First-principles data

Crystal, Space group, System, Functional, Remark, Result, expt.
Y₆B, "R3̄, no. 148", NM calculation, DFT-r2SCAN, -, calculated band gap 0.00 eV, -
AlAsO4, P3121, -, "r²SCAN, harmonic", -, "lowest optical phonon at Γ (negative if imaginary) by r2SCAN 49 cm⁻¹; highest phonon at Γ without the LO shift by r2SCAN 1028 cm⁻¹; lowest phonon among the waves that double the cell (negative if imaginary) by r2SCAN 37 cm⁻¹; most imaginary phonon (negative, or 0 if there is none) by r2SCAN 0 cm⁻¹; top of the phonon spectrum by r2SCAN 1043 cm⁻¹; mean phonon frequency by r2SCAN 466 cm⁻¹", -
YTa3O9, P21/m, -, DFT-HSE06, -, calculated band gap 4.93 eV, -
Na₃GdBr₆, "P2₁/c, no. 14", (113̄) facet, r²SCAN+rVV10, -, surface energy 0.29 J/m², -
La₂Pd₂O₅, "P4₂/m, no. 84", (201) facet, DFT-r2SCAN, -, surface energy 1.20 J/m², -
thiospinel NiRh₂S₄, -, -, DFT-r2SCAN, -, volume 16.2 Å³ per atom, -
Sc4GaS3, I4/mmm, -, r²SCAN+rVV10, -, shear modulus 64 GPa; Young's modulus 158 GPa, -
Sc₃AsTe₂, "C2/m, no. 12", (101̄) facet, DFT-r2SCAN, "on (10−1), N next to Sc, H to As and Sc", barrier to splitting adsorbed NH3 in r2SCAN 1.56 eV; barrier to splitting gaseous NH3 in r2SCAN 0.49 eV; transition-state energy for splitting NH3 in r2SCAN 0.489 eV, -
TiTa₂Se₄, "C2/m, no. 12", -, DFT-r2SCAN, the magnetic order is undecided, largest atomic moment 1.04 μB; magnetisation 0.11 T; size of the spin polarisation at Fermi level 36 %; lead of parallel spins over the best other order 5 meV per magnetic atom, -
CuZn₂InS₄, "I4̄, no. 82", -, DFT-r2SCAN, -, density 4.46 g/cm³; energy above competing phases 4 meV/atom; cohesive energy 3.44 eV/atom, -
TlPaO3, Pm-3m, -, "r²SCAN (on a learned potential's structures, which DFT didn't relax again where its forces were small, with any size correction from that potential's own relaxations)", -, migration barrier for interstitial Cu along the easiest path 1.192 eV, -
SnNb2O6, C2/c, (100) surface, DFT-r2SCAN, -, surface energy 0.43 J/m², -
Mg₂PtGe, "P6₃/mmc, no. 194", (0001) facet, DFT-r2SCAN, -, work function 2.25 eV, -
W₂N₃, "Cm, no. 8", (021) facet, r²SCAN+rVV10, -, surface energy 2.86 J/m², -
rhombohedral Hg, -, (101̄0) facet, r²SCAN+rVV10, -, work function 4.35 eV, "Hg (solid, R-3m): work function = 4.43 eV (polycrystal, 173 K)"
MgCd7Te8, F-43m, (100) surface, r²SCAN+rVV10, -, surface energy 0.45 J/m², -
Au2Ga2TeS3, C2, (001) surface, DFT-r2SCAN, -, surface energy 0.11 J/m², -
BaLu₂O₄, "Cmcm, no. 63", -, DFT-r2SCAN, -, calculated band gap 3.22 eV, -
CuCd₂GaTe₄, "I4̄2m, no. 121", -, DFT-HSE06, -, calculated least direct gap 1.29 eV; calculated band gap with spin-orbit coupling 1.01 eV, -
Ca2CdSe3, Cc, -, r²SCAN+rVV10, -, bulk modulus 41 GPa, -
MnPd₄Al₃, "R3̄m, no. 166", -, DFT-r2SCAN, -, shear modulus 54 GPa; Young's modulus 145 GPa, -
massicot (PbO), -, -, HSE06+D3, -, net moment 0.00 μB per atom, -
BiO(NO₃), "Aem2, no. 39", -, DFT-r2SCAN, -, shear modulus 17 GPa; Young's modulus 43 GPa, -
KBa₂I₅, "P2₁/c, no. 14", -, r²SCAN+rVV10, -, energy of formation -1.99 eV per atom, -
LuFeC₂, "Amm2, no. 38", -, DFT-r2SCAN, the magnetic order is undecided, largest atomic moment 1.68 μB; magnetisation 0.43 T; size of the spin polarisation at Fermi level 54 %; lead of parallel spins over the best other order 4 meV per magnetic atom, -
KBaPS₄, "Pnma, no. 62", -, DFT-r2SCAN, -, net moment 0.00 μB per atom, -
CuInGeS4, I-4, (100) surface, "HSE06, as a correction to r²SCAN+rVV10", -, ionisation energy by HSE06 7.03 eV; electron affinity by HSE06 at the most stable face 4.59 eV, -
Ti2MoB6, P6/mmm, -, DFT-r2SCAN, -, net moment 0.00 μB per atom, -
CoIr4, R-3m, -, DFT-r2SCAN, -, density 20.13 g/cm³; energy above competing phases 26 meV/atom; cohesive energy 6.62 eV/atom; states at Fermi level 0.90 per eV per atom, -
ordered Mg₀.₅Zn₀.₅SnAs₂, "I4̄, no. 82", -, evGW0, -, calculated band gap 1.11 eV, -
Y₄ZrN₅, "I4/mmm, no. 139", (001) facet, DFT-r2SCAN, -, surface energy 1.12 J/m², -
FeB-type LaSi, Pnma, (211) surface, DFT-r2SCAN, -, surface energy 0.92 J/m², -